Task: estimate the PW6B95-D3(BJ)//ωB97X-D3(BJ) result for gaseous Ni(SiHCl2)(dmap) (dmap: 1-dimethylamino-2-propoxide) (remark: a ground state's spin is unsure).
Answer: singlet–triplet gap (ES − ET) 7.5 kJ mol⁻¹

Task: estimate the PBE0-D3(BJ)//ωB97X-D3(BJ) result for gaseous NiH(dmap) (dmap: 1-dimethylamino-2-propoxide) (remark: the singlet is spin-contaminated, so the true gap may be twice this).
Answer: singlet–triplet gap (ES − ET) 32.2 kJ mol⁻¹